Pd5In3 on top of Ga2AsSb(001)
functional: r2SCAN
areal energy density of the interface: 0.55 J m⁻²

ZrIr2 on top of In2AsP(001)
functional: r2SCAN
areal energy density of the interface: 0.51 J m⁻²